First-principles data

Formula  Symmetry  Case  Theory  Remark  Result
Mo  Im-3m  ledge along [0-11] characteristic of vicinal planes tilted towards (100) from the (211) face, unreconstructed, one layer high, from the vicinal (411) surface with terraces 4.5 Å wide  PBEsol  -  E_step(unrelaxed) − E_step(relaxed) per step period 57 meV; number of extra broken bonds per step period relative to the terraces (3.25 Å cutoff) 0.67; unit cell length along the step edge 4.42 Å; h_step 1.28 Å
C54-TiSi2  -  with a the shortest axis and c the longest  r2SCAN  not checked against measurements  electron-phonon mass enhancement parameter λ 0.299; λ_tr along the a axis 0.301; λ_tr (∥ b) 0.328; λ_tr,c 0.296; ω_log 30.8 meV
restructured a-SiO2 with F after substituting 2 F for each of 0.7 O atoms per nm²  -  reaction O(surface) + F2(g) → 2 F(surface) + 1/2 O2(g), 1.45 nm² cell  rev-vdW-DF2//r²SCAN+rVV10  not checked against measurements; one patch of a glass that a learned potential made  integral reaction energy at this coverage, averaged from zero coverage -4.24 eV
the reaction CHOH* → HCO* + H* on Co(0001)  -  -  harmonic transition-state theory on r²SCAN+rVV10//rev-vdW-DF2  the same calculation in rev-vdW-DF2 missed its lab check on barriers  log10 k_fwd (s⁻¹) at 200 °C 7.4; log10 k_fwd (s⁻¹) at 300 °C 8.4; log10 k_fwd (s⁻¹) at 400 °C 9.2; log10 k_b (s⁻¹ per site, unit coverages) at 300 °C 2.2
intermetallic Al3Zr  Pm-3m  antisite aluminum on the zirconium sublattice (Al(Zr))  LAK + defect scattering theory  not checked against measurements  Δρ_0/c in the dilute limit 13.2 μΩ cm per at.%
aqueous reaction Si(CH3)3(OSi(CH3)2(OSi(CH3)3)) + H2O → Si(OH)(CH3)3 + Si(CH3)3(OSi(OH)(CH3)2)  -  undissociated molecules at 1 mol/L in pure water, no explicit solvent  ωB97M-V/SMD//B3LYP-D4  checked against only a few measurements  free-energy change ΔG from reactants to products at 25 °C 5.6 kJ mol⁻¹; E_el(products) − E_el(reactants) 31.9 kJ mol⁻¹
EtI adsorbed on hydroxylated anatase TiO2(001), with 4.7 terminal OH per nm²  -  coverage 0.78 per nm², intact  r²SCAN+rVV10  the real surface's reconstruction is left out  adsorbate charge state from Bader charge analysis (net charge, electron gain negative) 0.07 e; change in vacuum level on adsorption -0.30 eV
zinc-blende GaAs  F-43m  B on Ga's site next to a vacancy of As, in its lowest form at each charge  HSE06  -  formation energy shift per percent of tensile biaxial (001) strain, q = +3, at E_F = E_V -43 meV/%; dE_f/dε for uniaxial stress ∥ [110] (ε > 0 in tension, q = +3, E_F = E_VBM, min. over orientations) -44 meV/%; maximum strain derivative of the defect formation energy over orientations, uniaxial tension along [110], charge state +3, Fermi level at the VBM 2 meV/%
Cu(111) (clean surface)  -  tricarbonyl(2,3-dimethylbutadiene)ruthenium adsorbed on a full inhibitor layer of pyridine (bound by pyridine → C5H4N* + ½ H2; 4.7 per nm²), less one molecule per cell,, 1.48 nm² cell  r²SCAN+rVV10  -  shortest O–H distance between the molecule and an inhibitor (O in the molecule, H in the inhibitor) 2.38 Å; Ru height of the precursor above the pristine layer's top heavy atom 2.5 Å; net Bader charge on the adsorbed molecule -0.04 e
O + Mn system (two neutral atoms in free space)  -  lowest electronic state found  scalar-relativistic r²SCAN  -  highest occupied orbital eigenvalue ε_H at 0.125 Å -5.22 eV; highest occupied orbital eigenvalue ε_H at 0.15 Å -5.10 eV; highest occupied orbital eigenvalue ε_H at 0.2 Å -4.08 eV; highest occupied orbital eigenvalue ε_H at 0.25 Å -3.79 eV; highest occupied orbital eigenvalue ε_H at 0.3 Å -3.96 eV; highest occupied orbital eigenvalue ε_H at 0.35 Å -4.25 eV
amorphous In-Ga-Zn-O (In:Ga:Zn = 1:3:6)  -  O atom (bonded to 1 In, 1 Ga and 2 Zn; to 1 In, 1 Ga and 1 Zn without the defect; 3.91 Å from the defect) at interstitial H (charge -1; as a hydroxyl; nearest metals Zn at 2.4 Å, Zn at 2.4 Å, Zn at 2.6 Å, Ga at 2.7 Å and Ga at 2.8 Å)  r2SCAN  not checked against measurements; a learned potential made the glass; metals trap two of the electrons, and in HSE06 such forms are almost never as stable as charge +1; includes a lasting rearrangement of the glass; without the cell's charged background, about 0.2 eV higher per unit of positive charge; with the core hole its sign may differ  initial-state O 1s core-level binding energy shift relative to the O average in the defect-free film -0.01 eV; O 1s binding energy shift without final-state effects, relative to the same atom in the absence of the defect 0.42 eV
tetragonal rutile SnO2  -  tin vacancy (V(Sn)), charge -1, spin 1/2, about C1 symmetry, nucleus: O with 1 O at 1.31 Å and 1 Sn at 2.39 Å, part of the defect and with the most spin  HSE06  the state is in doubt  p-orbital spin population in the atom's PAW sphere 0.509 electrons
clean TiN (100) facet  -  reaction [C6H6N]* + MoOF4 → F* + [C6H6N]MoOF3* at a full inhibitor layer of aniline (bound by aniline → C6H6N* + ½ H2; 4.5 per nm²), 1.78 nm² cell, gas at 10 Pa  transition-state theory on rev-vdW-DF2//r²SCAN+rVV10  not checked against measurements; from a constrained structure, not a true saddle; in the adsorbed product the ligand only bridges to the surface; other bonds change too; the adsorbed precursor is ionized, so this holds only at about one per cell; the top may be a constrained point on the way into the layer; with estimated vibrations  log10 of the site-normalised net rate (s⁻¹) at 250 °C, parallel reactions not considered -10.6; log10 of the site-normalised net rate (s⁻¹) at 400 °C, parallel reactions not considered -8.2; log10 of the site-normalised net rate (s⁻¹) at 550 °C, parallel reactions not considered -6.8
intermetallic Al5Mo  R-3c  native aluminum interstitial (Al(i))  PBEsol  not checked against measurements  effective defect formation energy in the stoichiometric compound at 300 °C 4.49 eV
polar orthorhombic (Pca21) ZrO2 with Al on 6.25% of the cation sites, Y on 6.25% of the cation sites and compensating vacancies on 3.12% of the O sites  -  stress-free, one quasi-random Zr28Al2Y2O62 cell  LDA  not checked against measurements; a more distorted form of the stress-free polar phase is lower  average high-frequency dielectric constant ε_∞ 5.26
amorphous InGaZnO4 with 6.9 OH per nm²  -  N atom (bonded to 2 C and Ta; accepting an H bond from O; one of 2 alike) of intact adsorbed Ta(NMe2)5, coverage 0.86 per nm²  PBEsol ΔSCF on r²SCAN+rVV10 geometries  its lab check passed, but had no case like this; one small patch, and a learned potential made the glass; the surface is metastable, as it has a lower form; at best metastable, as a reacted form is lower  N 1s core-level binding energy (CLBE, from the surface's pre-adsorption vacuum level, aligned to one measured peak) 402.97 eV